- W (Pm-3n), O migration by the interstitial mechanism, under 1 bar each of H2O and H2, as if the solution stayed dilute and no compound formed: PBEsol + harmonic transition-state theory on rescaled r²SCAN geometries and vibrations (remark: the same calculation in r2SCAN missed its lab check on diffusivities) base-10 logarithm of the permeability in atoms per meter per second at 100 °C -22.0, base-10 logarithm of the permeability in atoms per meter per second at 400 °C -3.3, base-10 logarithm of the permeability in atoms per meter per second at 800 °C 5.5
- an isolated pair of neutral C and Ar atoms, lowest electronic state found, classical scattering by the repulsive part of the potential, C striking Ar at rest, by laboratory energy: scalar-relativistic r²SCAN (remark: not checked against measurements) Sn(E = 130 eV) 95.6 eV Å², Sn(E = 390 eV) 154 eV Å², Sn(E = 1301 eV) 203 eV Å², Sn(E = 3902 eV) 233 eV Å²